{"formula": "Zr3Pt4As4", "sg": "I-42m", "xc": "HSE", "calculated bandgap [eV]": 1.01}
{"formula": "Nb3WPt4Si4", "sg": "#6", "xc": "GGA-PBEsol", "calculated bandgap [eV]": 0.00}